Task: estimate the ωB97X-V result for the reactant complex of the gas-phase ligand exchange Mo(N(CH3)2)4 + AlCl3 → Mo(N(CH3)2)3Cl + Al(N(CH3)2)Cl2 (calculated as a singlet) (remark: spin-contaminated).
Answer: Al-N distance (bond that the reaction forms) 1.92 Å and Al-N Mayer bond order (bond that the reaction forms) 0.68